At the DFT-HSE06 level, MgCdCuInSe4 (Cm) shows an energy relative to the composition-weighted average of Mg2CuInSe4 and Cd2CuInSe4 in their Cm forms of -0.166 meV/atom.